## V3MoGe8 [Immm]
mBEEF results
remark: doubtful: it includes the strain energy of another functional's geometry
excess enthalpy over a mechanical mixture of I4/mmm MoGe2 and I4/mmm VGe2: -3.755 meV atom⁻¹